Q: What does PBEsol give for Ag₂Au₄Ca (I4/mmm, tetragonal)?
A: The frequency of the lowest Γ-point optical mode (negative values denote imaginary frequencies) is 46.75 cm⁻¹.

Q: What does PET-MAD-S 1.6 (machine-learned potential) give for AuPt₂Sr₆ (P3̄1m, trigonal)?
A: The frequency of the lowest Γ-point optical mode (negative values denote imaginary frequencies) is 46.77 cm⁻¹.

Q: What does PBEsol give for AgInSeTe (Cc, monoclinic)?
A: The frequency of the lowest Γ-point optical mode (negative values denote imaginary frequencies) is 28.82 cm⁻¹.

Q: What does MACE-MPA-0 (machine-learned potential) give for La₂Ni₄P₃ (I4̄m2, tetragonal)?
A: The frequency of the lowest Γ-point optical mode (negative values denote imaginary frequencies) is 71.65 cm⁻¹.